Relaxed structures from a DFT study of CH3CHOH adsorbed on Rh(111) precovered with 1.3 hfac per nm²

They can include metastable forms and reference structures, such as a clean host or a free molecule. Learned potentials proposed many of the starting structures, and made any amorphous part.

A slab (C12F12H7O5Rh100), relaxed in rev-vdW-DF2 with the first 50 atoms held:
136
Lattice="13.4753 0 0 -6.7377 11.67 0 0 0 25" pbc="T T F"
Rh 0 1.556 6
Rh 2.695 1.556 6
Rh 5.39 1.556 6
Rh 8.085 1.556 6
Rh 10.78 1.556 6
Rh -1.347 3.89 6
Rh 1.348 3.89 6
Rh 4.043 3.89 6
Rh 6.738 3.89 6
Rh 9.433 3.89 6
Rh -2.695 6.224 6
Rh 0 6.224 6
Rh 2.695 6.224 6
Rh 5.39 6.224 6
Rh 8.085 6.224 6
Rh -4.043 8.558 6
Rh -1.347 8.558 6
Rh 1.348 8.558 6
Rh 4.043 8.558 6
Rh 6.738 8.558 6
Rh -5.39 10.892 6
Rh -2.695 10.892 6
Rh 0 10.892 6
Rh 2.695 10.892 6
Rh 5.39 10.892 6
Rh 1.348 0.778 8.2
Rh 4.043 0.778 8.2
Rh 6.738 0.778 8.2
Rh 9.433 0.778 8.2
Rh 12.128 0.778 8.2
Rh 0 3.112 8.2
Rh 2.695 3.112 8.2
Rh 5.39 3.112 8.2
Rh 8.085 3.112 8.2
Rh 10.78 3.112 8.2
Rh -1.347 5.446 8.2
Rh 1.348 5.446 8.2
Rh 4.043 5.446 8.2
Rh 6.738 5.446 8.2
Rh 9.433 5.446 8.2
Rh -2.695 7.78 8.2
Rh 0 7.78 8.2
Rh 2.695 7.78 8.2
Rh 5.39 7.78 8.2
Rh 8.085 7.78 8.2
Rh -4.043 10.114 8.2
Rh -1.347 10.114 8.2
Rh 1.348 10.114 8.2
Rh 4.043 10.114 8.2
Rh 6.738 10.114 8.2
Rh 9.439 2.336 10.347
Rh 1.346 6.992 10.348
Rh 0.008 9.332 10.348
Rh 1.353 11.662 10.35
Rh 2.689 0.006 10.356
Rh 5.392 0.007 10.356
Rh 1.339 2.329 10.357
Rh 4.047 2.347 10.369
Rh 6.766 2.321 10.391
Rh 12.114 2.334 10.413
Rh -2.69 4.675 10.37
Rh -0.017 4.654 10.373
Rh 2.702 4.663 10.359
Rh 5.386 4.661 10.355
Rh 8.088 4.675 10.351
Rh -4.02 6.991 10.389
Rh -1.349 6.996 10.361
Rh 4.045 7.01 10.383
Rh 6.723 6.999 10.387
Rh -5.387 9.331 10.358
Rh -2.676 9.327 10.384
Rh 2.686 9.31 10.405
Rh 5.383 9.339 10.371
Rh 4.045 11.661 10.36
Rh 6.709 11.656 10.396
Rh 0.013 1.552 12.53
Rh 2.702 1.58 12.536
Rh 5.387 1.575 12.518
Rh 10.778 1.615 12.537
Rh 1.363 3.883 12.524
Rh 6.749 3.896 12.503
Rh 9.405 3.934 12.505
Rh 0.032 6.208 12.55
Rh 2.676 6.216 12.485
Rh 8.089 6.246 12.52
Rh -4.034 8.582 12.52
Rh 6.775 8.571 12.511
Rh -5.375 10.916 12.532
Rh -2.717 10.929 12.524
Rh -0.027 10.946 12.51
Rh 2.653 10.883 12.547
Rh 8.11 1.575 12.596
Rh -1.328 3.9 12.589
Rh 5.406 6.221 12.569
Rh -1.355 8.648 12.551
Rh 1.302 8.568 12.584
Rh 4.02 8.558 12.566
Rh 4.055 3.937 12.705
Rh -2.679 6.25 12.758
Rh 5.377 10.886 12.769
O 9.539 1.275 14.243
O -0.107 8.29 14.251
C -0.305 6.924 14.465
C 2.987 11.579 14.472
O -1.689 4.183 14.574
O 4.317 8.808 14.574
C 4.363 4.544 14.687
O 5.038 5.846 14.679
C -1.761 6.633 14.676
C 4.439 11.262 14.682
C -2.336 5.32 14.763
C 4.99 9.938 14.764
H 4.438 6.577 14.954
H 6.245 3.517 15.063
H 3.357 4.675 15.114
H 11.742 0.389 15.183
H -2.312 7.44 15.174
F 9.157 4.087 15.312
F 6.938 8.657 15.325
F 0.745 11.459 15.338
F 1.92 6.872 15.377
H 4.78 2.578 15.468
C 5.221 3.584 15.475
C 0.638 6.446 15.581
C 2.042 11.131 15.599
F 0.682 5.103 15.705
C 9.913 5.155 15.675
F 9.106 6.244 15.69
C 6.201 9.742 15.688
F 7.029 10.81 15.726
F 2.092 9.811 15.837
H 5.307 3.928 16.522
F 9.115 0.099 16.753
F 0.247 6.952 16.776
F 10.323 4.938 16.946
F 5.767 9.517 16.951

A slab (C12F12H7O5Rh100), relaxed in rev-vdW-DF2 with the first 50 atoms held:
136
Lattice="13.4753 0 0 -6.7377 11.67 0 0 0 25" pbc="T T F"
Rh 0 1.556 6
Rh 2.695 1.556 6
Rh 5.39 1.556 6
Rh 8.085 1.556 6
Rh 10.78 1.556 6
Rh -1.347 3.89 6
Rh 1.348 3.89 6
Rh 4.043 3.89 6
Rh 6.738 3.89 6
Rh 9.433 3.89 6
Rh -2.695 6.224 6
Rh 0 6.224 6
Rh 2.695 6.224 6
Rh 5.39 6.224 6
Rh 8.085 6.224 6
Rh -4.043 8.558 6
Rh -1.347 8.558 6
Rh 1.348 8.558 6
Rh 4.043 8.558 6
Rh 6.738 8.558 6
Rh -5.39 10.892 6
Rh -2.695 10.892 6
Rh 0 10.892 6
Rh 2.695 10.892 6
Rh 5.39 10.892 6
Rh 1.348 0.778 8.2
Rh 4.043 0.778 8.2
Rh 6.738 0.778 8.2
Rh 9.433 0.778 8.2
Rh 12.128 0.778 8.2
Rh 0 3.112 8.2
Rh 2.695 3.112 8.2
Rh 5.39 3.112 8.2
Rh 8.085 3.112 8.2
Rh 10.78 3.112 8.2
Rh -1.347 5.446 8.2
Rh 1.348 5.446 8.2
Rh 4.043 5.446 8.2
Rh 6.738 5.446 8.2
Rh 9.433 5.446 8.2
Rh -2.695 7.78 8.2
Rh 0 7.78 8.2
Rh 2.695 7.78 8.2
Rh 5.39 7.78 8.2
Rh 8.085 7.78 8.2
Rh -4.043 10.114 8.2
Rh -1.347 10.114 8.2
Rh 1.348 10.114 8.2
Rh 4.043 10.114 8.2
Rh 6.738 10.114 8.2
Rh 1.359 2.339 10.344
Rh 12.126 2.331 10.344
Rh 0.017 0 10.35
Rh 8.094 0.01 10.381
Rh 10.788 0.007 10.419
Rh 4.052 2.34 10.358
Rh 6.75 2.328 10.377
Rh 9.429 2.331 10.361
Rh -0.023 4.658 10.394
Rh 2.696 4.686 10.37
Rh 5.39 4.674 10.364
Rh 8.08 4.66 10.352
Rh 10.769 4.662 10.366
Rh -1.342 7 10.356
Rh 1.358 6.999 10.377
Rh 4.036 7.007 10.366
Rh 6.725 6.994 10.365
Rh 9.426 7.001 10.358
Rh -5.393 9.34 10.368
Rh -2.685 9.336 10.351
Rh 0.039 9.327 10.396
Rh 5.39 9.341 10.35
Rh 2.707 9.352 10.435
Rh -4.046 11.666 10.363
Rh -1.338 11.665 10.364
Rh 2.712 1.548 12.519
Rh 0.065 1.573 12.493
Rh 5.379 1.554 12.529
Rh 10.862 1.555 12.51
Rh 1.364 3.872 12.521
Rh 4.041 3.865 12.516
Rh 6.717 3.918 12.514
Rh -0.04 6.208 12.518
Rh 8.094 6.218 12.517
Rh -2.702 6.252 12.52
Rh 6.776 8.542 12.493
Rh -4.021 8.561 12.521
Rh -1.345 8.558 12.52
Rh 4.096 8.613 12.521
Rh -2.705 10.884 12.522
Rh -0.034 10.885 12.528
Rh 5.446 10.914 12.548
Rh -1.34 3.864 12.584
Rh 9.426 3.93 12.601
Rh 1.37 8.554 12.621
Rh 2.707 10.948 12.602
Rh 8.043 1.592 12.702
Rh 2.679 6.171 12.684
Rh 5.395 6.242 12.654
Rh -5.391 10.883 12.699
O 11.127 2.658 14.287
O 9.546 0.029 14.527
C 9.897 3.215 14.525
O 4.801 8.345 14.45
C 4.843 6.993 14.589
O 1.909 8.152 14.571
C 8.573 0.916 14.695
C 8.696 2.36 14.657
C 3.55 6.282 14.667
C 2.226 6.875 14.709
O 5.946 10.742 14.651
C -6.085 10.85 14.68
H 5.65 9.803 14.834
H 0.538 1.319 15.046
H 7.868 2.888 15.139
H 3.618 5.287 15.118
H -5.667 9.923 15.106
F -0.068 6.388 15.224
F 0.269 10.829 15.217
F -2.496 5.176 15.398
C 1.022 0.415 15.462
H 2.11 0.57 15.459
F 7.046 7.16 15.514
C 7.447 0.387 15.606
C 9.995 4.279 15.63
F 1.366 4.766 15.557
C 1.213 6.116 15.585
F 6.364 1.205 15.657
C 5.831 6.584 15.688
F 8.838 4.964 15.783
F 6.001 5.242 15.757
H 0.678 0.314 16.508
F 10.272 3.683 16.818
F 7.914 0.257 16.866
F 1.353 6.507 16.87
F 5.376 6.992 16.902

A slab (C12F12H7O5Rh100), relaxed in rev-vdW-DF2 with the first 50 atoms held:
136
Lattice="13.4753 0 0 -6.7377 11.67 0 0 0 25" pbc="T T F"
Rh 0 1.556 6
Rh 2.695 1.556 6
Rh 5.39 1.556 6
Rh 8.085 1.556 6
Rh 10.78 1.556 6
Rh -1.347 3.89 6
Rh 1.348 3.89 6
Rh 4.043 3.89 6
Rh 6.738 3.89 6
Rh 9.433 3.89 6
Rh -2.695 6.224 6
Rh 0 6.224 6
Rh 2.695 6.224 6
Rh 5.39 6.224 6
Rh 8.085 6.224 6
Rh -4.043 8.558 6
Rh -1.347 8.558 6
Rh 1.348 8.558 6
Rh 4.043 8.558 6
Rh 6.738 8.558 6
Rh -5.39 10.892 6
Rh -2.695 10.892 6
Rh 0 10.892 6
Rh 2.695 10.892 6
Rh 5.39 10.892 6
Rh 1.348 0.778 8.2
Rh 4.043 0.778 8.2
Rh 6.738 0.778 8.2
Rh 9.433 0.778 8.2
Rh 12.128 0.778 8.2
Rh 0 3.112 8.2
Rh 2.695 3.112 8.2
Rh 5.39 3.112 8.2
Rh 8.085 3.112 8.2
Rh 10.78 3.112 8.2
Rh -1.347 5.446 8.2
Rh 1.348 5.446 8.2
Rh 4.043 5.446 8.2
Rh 6.738 5.446 8.2
Rh 9.433 5.446 8.2
Rh -2.695 7.78 8.2
Rh 0 7.78 8.2
Rh 2.695 7.78 8.2
Rh 5.39 7.78 8.2
Rh 8.085 7.78 8.2
Rh -4.043 10.114 8.2
Rh -1.347 10.114 8.2
Rh 1.348 10.114 8.2
Rh 4.043 10.114 8.2
Rh 6.738 10.114 8.2
Rh 1.341 2.33 10.349
Rh -1.339 11.666 10.339
Rh 4.017 2.317 10.399
Rh 6.739 2.326 10.355
Rh 9.431 2.315 10.39
Rh 12.105 2.322 10.372
Rh -2.699 4.679 10.376
Rh -0.004 4.662 10.352
Rh 2.699 4.666 10.353
Rh 5.406 4.653 10.389
Rh 8.086 4.664 10.355
Rh -4.04 7.011 10.365
Rh -1.367 6.992 10.37
Rh 1.345 7.002 10.35
Rh 4.051 7.011 10.354
Rh 6.742 7.019 10.354
Rh -5.375 9.341 10.426
Rh -2.696 9.325 10.357
Rh 0 9.332 10.354
Rh 2.695 9.347 10.362
Rh 5.395 9.371 10.398
Rh -6.737 11.667 10.367
Rh -4.028 11.656 10.376
Rh 1.327 11.665 10.408
Rh 4.042 11.668 10.375
Rh 5.385 1.589 12.507
Rh -1.329 3.897 12.516
Rh 1.363 3.926 12.52
Rh 4.024 3.901 12.528
Rh 9.454 3.907 12.487
Rh 0.021 6.219 12.516
Rh 2.704 6.232 12.522
Rh 5.374 6.236 12.521
Rh 8.058 6.227 12.502
Rh -1.305 8.524 12.544
Rh 1.373 8.539 12.516
Rh 4.045 8.552 12.537
Rh 6.724 8.552 12.531
Rh -5.33 10.872 12.537
Rh -2.655 10.936 12.518
Rh 2.664 10.881 12.523
Rh 0.007 1.617 12.553
Rh 2.68 1.555 12.598
Rh 10.781 1.562 12.582
Rh 6.733 3.907 12.579
Rh -2.685 6.212 12.593
Rh -0.012 10.892 12.583
Rh 8.055 1.612 12.677
Rh -4.032 8.538 12.745
Rh 5.402 10.907 12.759
O -1.472 10.573 14.25
O 1.753 0.46 14.258
C 0.469 0.971 14.465
C -1.681 9.21 14.462
O 10.883 1.148 14.581
O -3.083 6.472 14.581
C 7.813 2.179 14.673
O 7.22 3.522 14.698
C -3.139 8.929 14.663
C 6.228 11.525 14.665
C 11.544 0.017 14.766
C -3.714 7.618 14.768
H 7.916 4.183 14.9
H 5.878 1.285 15.09
H 8.842 2.231 15.062
H -3.69 9.747 15.144
H 6.649 10.642 15.158
F 1.533 2.907 15.402
F 7.797 6.379 15.402
F 0.53 9.112 15.389
F 2.758 10.606 15.355
H 7.28 0.25 15.472
C 6.913 1.282 15.477
C 0.516 2.026 15.585
C -0.755 8.717 15.586
F -0.623 2.735 15.697
F -0.754 7.379 15.726
C 8.56 7.469 15.714
F 7.737 8.543 15.72
F 4.599 9.48 15.726
C 4.066 10.723 15.7
H 6.875 1.641 16.522
F 0.734 1.415 16.781
F -1.15 9.251 16.774
F 9.001 7.286 16.977
F 4.099 11.207 16.965
